{"formula": "Pt_Mo point defect in suspended monolayer 2H-MoS₂", "xc": "hybrid DFT (HSE06)", "remark": "such sites, shapes and spins missed their lab check", "distance from the Pt atom to its nearest neighbour, S (charge -2) [Å]": 2.31, "Bader charge of the Pt atom (charge -2) [e]": 0.26}